Computed values

When BrF5 (solid) is measured, the density is 3.09 g/cm³.
Task: estimate the r2SCAN+rVV10 result for bromine pentafluoride in Pnma.
Answer: ρ_calc 3.42 g cm⁻³, energy above the lowest-energy combination of other phases -113 meV atom⁻¹ and cohesion energy 2.02 eV per atom

Task: estimate the r²SCAN result for NbV3Mn6 in P4/mmm.
Answer: modulus of elasticity in shear 74 GPa and Young modulus 180 GPa

Task: estimate the r2SCAN+U result for ScCrF5 in C2/c (remark: the magnetic order is undecided).
Answer: largest site-resolved magnetic moment 3.05 μB, net magnetization 0.45 T and energy of the lowest non-ferromagnetic order relative to the ferromagnetic state 0.0 meV per magnetic atom

Q: What does r²SCAN give for diruthenium phosphide in Fm-3m?
A: The bulk modulus B_0 is 265 GPa.